Crystal & Space group & Functional & Remark & Result \\
\hline
SnSbTe & P-3m1 & r2SCAN+rVV10 & - & volume per atom 30.4 Å³ per atom \\
Tl$_{5}$Ag(PO$_{4}$)$_{2}$ & P1, No. 1 & r2SCAN+rVV10 & - & volume per atom 18.0 Å³ per atom \\
ScMgRhPt & P4/nmm, No. 129 & r2SCAN & - & calculated energy band gap 0.00 eV \\
LiBaCl3 & Imma & r2SCAN & - & volume per atom 23.9 Å³ per atom \\
KTa$_{3}$O$_{5}$F$_{6}$ & P$\bar{6}$2m, No. 189 & HSE06 & - & calculated energy band gap 5.57 eV \\
TlAgTe & Pnma, No. 62 & r2SCAN & without LO-TO splitting & highest phonon wavenumber at q = 0 (without LO–TO splitting) 127 1/cm \\
LiIr2Si & Fm-3m & r2SCAN & - & electron–phonon coupling constant times mean square phonon energy in r2SCAN 131 meV²; logarithmic average phonon frequency ω$_{log}$ 20.9 meV \\
wurtzite AlN & - & G₀W₀@r2SCAN (without spin-orbit coupling, for such light atoms) & - & minimum vertical band gap from one-shot GW with spin-orbit coupling 6.36 eV; calculated minimum direct gap minus fundamental gap from G0W0 with spin-orbit coupling 0.00 eV \\